Task: estimate the HSE result for a nearest-neighbor Al_Ga–V_Ga pair in wurtzite gallium mononitride in #186 (charge 0, spin 3/2, about Cs symmetry, nucleus: Al with 4 N at 1.87 to 1.91 Å, part of the defect, 4.7 Å from the atom with the most spin).
Answer: quadrupole coupling constant C_Q(²⁷Al) 3.08 MHz, quadrupole asymmetry parameter 0.57, Voronoi spin population of the atom -0.001 electrons, N_s↑ − N_s↓ in the atom's PAW sphere -0.002 electrons, atomic p spin population ρ_p (PAW sphere) -0.003 electrons and d-orbital spin population in the atom's PAW sphere 0.003 electrons

Q: What does PBE0-D3(BJ) on r²SCAN+rVV10 geometries give for the reaction Si-O + NH3 → Si-NH2 + H-O of one molecule with one Si-O bond in amorphous SiOₓ with x = 1.75 (modelled as Si40O70) (at one 1.63 Å bond picked for a low transition state, with the attacked Si bonded to 4 O, and the leaving O to 2 Si at an angle of 137° to the bond) (remark: the glass is a bond-switching model)?
A: The theoretical Γ-point band gap of the cell before the molecule is introduced is 6.54 eV, the theoretical supercell band gap at Γ with the unreacted molecule nearby is 6.58 eV, the theoretical E_g (Γ point, TS) is 6.62 eV and the theoretical Γ-point electronic gap of the cell in the reaction's final state is 6.64 eV.

Q: What does HSE give for the point defect Cr_Si in α-quartz silicon(IV) oxide (charge -2, spin 2, about C2 symmetry, nucleus: Cr with 4 O at 1.97 to 1.98 Å, part of the defect and with the most spin)?
A: The Voronoi spin population of the atom is 3.679 electrons, the N_s↑ − N_s↓ in the atom's PAW sphere is 0.045 electrons, the atomic p spin population ρ_p (PAW sphere) is 0.039 electrons and the d-orbital spin population in the atom's PAW sphere is 3.523 electrons.

Q: What does RPBE ΔSCF on r²SCAN+rVV10 geometries give for a surface Ir atom (bonded to H and 9 Ir, and to Si of the adsorbate; 1.1 Å below the adsorbate-free surface's top heavy atom; one of 2 alike) beside reacted SiH3(NiPr2) (split into C6H14NSi (on Ir and O), 2 × H (on Ir) and OH (with O from the slab, with no bond to the surface)) on Ir(111), with a quarter layer of O in fcc hollows (2×2) (coverage 0.98 per nm²) (remark: its lab check passed, but had no case like this; other products may be lower)?
A: The Ir 4f7/2 XPS peak position on a Fermi-referenced binding-energy scale calibrated with one measured line is 60.63 eV and the Ir 4f7/2 binding energy shift relative to the substrate peak is -0.18 eV.

Q: What does r²SCAN+rVV10 give for Pca2₁ ZrO2 with 3.12% Sr on cation sites, compensated by vacancies on 1.56% of O sites ((001) thin film under -2% biaxial strain, one quasirandom Zr31SrO63 supercell)?
A: The average volume per cation is 33.25 Å³, the avg. polar displacement of anions vs. ideal fluorite lattice sites is 0.299 Å and the average biaxial film stress σ_f (compressive negative) is -9.2 GPa.

Task: estimate the PBE0-D3(BJ)//ωB97X-D3(BJ) result for the gas-phase dissociative ionization e⁻ + ZnMePh → ZnPh⁺ + CH3 + 2 e⁻ (remark: not checked against measurements).
Answer: E_th (thermochemical, 0 K) 10.15 eV

Q: What does transition-state theory with Eckart tunneling on ωB97M-V//ωB97X-D3(BJ) give for the gas-phase reaction Hf(CH3O)(MeCp)2(CH3) + Si(NH2)4 → Hf(NHSi(NH2)3)(CH3O)(MeCp)2 + CH4 (second reactant: a molecular model of an amino group; surface modeled: silicon nitride) (remark: not checked against measurements)?
A: The log10 of the bimolecular rate constant in cm³/(molecule·s) at 100 °C (high-pressure limit) is -26.8, the log10 of the bimolecular rate constant in cm³/(molecule·s) at 200 °C (high-pressure limit) is -24.7, the log10 of the bimolecular rate constant in cm³/(molecule·s) at 300 °C (high-pressure limit) is -23.2 and the log10 of the bimolecular rate constant in cm³/(molecule·s) at 400 °C (high-pressure limit) is -22.2.

Task: estimate the optB88-vdW//rev-vdW-DF2 result for the reaction cyclo[CH2CH2CH2CH2CH]* → cyclo[CH2CH2CH2CHCH]* + H* on Al/Rh-terminated RhAl(110) (remark: not checked against measurements).
Answer: reaction energy at infinite separation of the adsorbed species -0.54 eV